DFT results

amorphous oxide of In and Zn in the atomic ratio 1:2, metal atom (of those within 4 Å) whose 1s level changes most at interstitial H (charge +1) / HSE06 ΔSCF on r²SCAN geometries (remark: not checked against measurements; a learned potential made the glass; without the cell's charged background, about 0.2 eV higher per unit of positive charge; some sites aren't minima in HSE06; some sites include a lasting rearrangement of the glass) / core-level Zn 2p binding-energy shift (relative to its element's mean in the defect-free film, mean over 21 sites where that is Zn): 0.26 eV / core-level Zn 2p binding-energy shift (relative to its element's mean in the defect-free film, lowest of 21 sites where that is Zn): -0.24 eV / core-level Zn 2p binding-energy shift (relative to its element's mean in the defect-free film, highest of 21 sites where that is Zn): 0.57 eV / core-level Zn 2p binding-energy shift (relative to its element's mean in the defect-free film, mean over the 17 sites where it's bonded to 4 O): 0.29 eV / core-level Zn 2p binding-energy shift (relative to its element's mean in the defect-free film, mean over the 3 sites where it's bonded to 5 O): 0.00 eV